DFT results

Compound  Case  Method  Remark  Result
bare monoclinic-phase HfO$_{2}$ ($\bar{1}$11) substrate  N atom (bonded to 2 C and Ta, and to Hf of the surface; one of 2 alike) of intact adsorbed Ta(NMe2)5, adsorbed at an areal density of 0.76/nm²  r2SCAN ΔSCF on r2SCAN+rVV10 geometries  its lab check passed, but had no case like this; partly dissociated, with a bond stretched by over 18%  N 1s binding energy (referenced to the vacuum level of the adsorbate-free surface, calibrated to one measured line) 402.83 eV
beta-Si$_{3}$N$_{4}$ (0001) (clean surface)  surface N atom (bonded to H and 2 Si; 0.4 Å below the adsorbate-free surface's top heavy atom; one of 2 alike) beside reacted SiH2(NHtBu)2 (split into C8H19N2Si (on N and Si), H (on Si) and 2 × H (on N)), adsorbed at an areal density of 0.67/nm²  PBEsol ΔSCF on r2SCAN+rVV10 geometries  its lab check passed, but had no case like this; the surface is metastable, as it has a lower form; other products may be lower  N 1s binding energy (referenced to the vacuum level of the adsorbate-free surface, calibrated to one measured line) 403.00 eV; N 1s relative binding energy (substrate line set to zero) 0.19 eV